DFT results

1. GeTe in Cmc21, No. 36: HSE06 with spin-orbit coupling Eg,dir − Eg (HSE06+SOC) 0.50 eV, spin–orbit lowering of the HSE06 gap Eg 0.10 eV
2. Be7GeN6 in C222, No. 21: DFT-r2SCAN enthalpy of formation -0.99 eV atom⁻¹
3. HgIn2Te4 in P-42c, No. 112: r²SCAN+rVV10 density ρ 6.34 g/cm3, decomposition energy ΔEd (compound minus competing phases) -15 meV/atom, E_coh 2.67 eV atom⁻¹; vs experimental value: HgIn2Te4 (phase not stated): density = 6.3 g/cm³ (defect chalcopyrite structure uncertain)
4. ZrV(BO3)2 in R-3, No. 148: DFT-r2SCAN fully quasi-harmonic mean linear thermal expansivity at room temperature computed with r2SCAN 4.3 ppm/°C, fraction of the positive contribution to thermal expansion canceled by modes with negative Grüneisen parameters at room temperature (r2SCAN) 11 %, κ_lat/α_linear (r2SCAN, 300 K) 2.65 MW/m
5. ScTe in P4/nmm, No. 129: linear response in LDA Stoner factor (maximum value) 0.46
6. (11-20) RbGeH3 surface in R3m, No. 160: r²SCAN+rVV10 ionisation energy 4.38 eV
7. CaO in P63/mmc, No. 194: DFT-HSE06 computed minimum direct band gap 5.83 eV, density ρ 3.36 g/cm3, decomposition energy ΔEd (compound minus competing phases) 86 meV/atom; vs experimental value: CaO (NaCl structure, Fm-3m): smallest direct gap = 6.88 eV (2 K, at X); CaO (lime, cubic, Fm-3m): density = 3.4 g/cm³
8. LaGaN2 in I-42d, No. 122: DFT-r2SCAN compression modulus 133 GPa
9. (101) ScTi7O12 surface in Pca21, No. 29: DFT-r2SCAN surface energy 1.16 J m⁻²
10. K7NaNb8O16F16 in Pm, No. 6: r²SCANh high-frequency relative permittivity 3.06, minimum optical phonon frequency at q = 0 -34 cm^-1, highest Γ-point phonon frequency including LO–TO splitting 976 cm^-1
11. ScPSe4 in P21: G0W0 with spin-orbit coupling computed band gap 2.60 eV
12. KZr2Ni2Bi3 in P3m1, No. 156: DFT-r2SCAN magnetization M 0.00 μ_B/atom
13. Mg3VS4 in P-6m2, No. 187: r²SCAN+rVV10 maximum local magnetic moment 2.29 Bohr magnetons, spontaneous magnetization 0.00 T, energy of the lowest non-ferromagnetic order relative to the ferromagnetic state -235 meV per magnetic atom
14. As4S3 in R3m, No. 160, temperature: 600, bands: hse06, carriers: holes, doping: 21: phonons at Γ and the response to a field (r²SCAN+rVV10) εs (AMSET input) 6.4, effective POP energy 25 meV
15. KLaNi4P4 in P4/nmm: DFT-r2SCAN mean atomic volume 17.3 A^3/atom
16. CsDyS2 in R-3m: r²SCAN+rVV10 largest eigenvalue of κ_lat (r2SCAN, phonon BTE, T = 300 K) 4.59 W/(m K)